First-principles data

Crystal; Symmetry; Case; Theory; Result; observed
hexagonal cadmium sulfide; -; substitutional Sb on the Cd site (SbCd), 12.5% Sb; DFT (PBEsol); "lattice constant a 4.094 Å; lattice constant c 6.876 Å; mean distance from the doped site to its 4 nearest neighbours 2.703 Å; change in volume per atom 0.477 %"; -
GaAl2N3; P3m1; under +2% of biaxial strain in the (0001) plane ({111} on the underlying cubic axes); DFT (PBE); "lattice constant a 3.210 Å; lattice constant c 7.654 Å"; -
CoGe2; P-3m1; -; DFT (PBE); "lattice constant a 3.026 Å; lattice constant c 5.612 Å; density 7.620 g/cm³; mean distance to the nearest neighbour 2.423 Å; shortest distance between two atoms 2.423 Å"; CoGe2 (face-centered orthorhombic): density 7.5 g/cm³
C11b NbSi2; I4/mmm; -; DFT-LDA; "lattice constant a 3.244 Å; lattice constant c 8.163 Å"; -
barium lead zirconium oxide (BaPbZr2O6); Amm2; -; DFT (PBEsol); "lattice constant a 8.318 Å; lattice constant b 5.882 Å; lattice constant c 5.954 Å"; -
TiSi3C4; P3m1; -; DFT (PBEsol); "lattice constant a 3.135 Å; lattice constant c 10.31 Å"; -
gallium aluminum nitride (Ga2AlN3); Cm; substitutional C on the N site (CN) (site 3 of 6), 1 in 18; DFT (PBE); "lattice constant a 11.78 Å; lattice constant b 3.186 Å; lattice constant c 7.603 Å; mean distance from the doped site to its 4 nearest neighbours 1.970 Å; change in volume per atom 0.773 %"; -
barium strontium oxide (BaSr2O3); P-3m1; -; DFT (PBEsol); "lattice constant a 3.704 Å; lattice constant c 9.121 Å"; -
rock-salt PbSe; Fm-3m; Sb substituting for Se, 1 in 16; DFT (PBE); "lattice constant a 6.228 Å; mean distance from the doped site to its 6 nearest neighbours 3.154 Å; change in volume per atom 0.496 %"; -
C15 TaV2; -; -; DFT (PBEsol); lattice constant a 7.052 Å; a = 7.16 Å (MgCu2 type, neutron diffraction)
Ni4As3Bi; Imm2; -; DFT (PBEsol); "lattice constant a 3.665 Å; lattice constant b 11.08 Å; lattice constant c 5.913 Å; density 9.245 g/cm³; mean distance to the nearest neighbour 2.416 Å; shortest distance between two atoms 2.320 Å"; -
B3Al2As5; C2; -; DFT (r2SCAN); "lattice constant a 11.34 Å; lattice constant b 5.174 Å; lattice constant c 8.055 Å; density 4.487 g/cm³; mean distance to the nearest neighbour 2.168 Å; β of the conventional cell 133.8 °"; -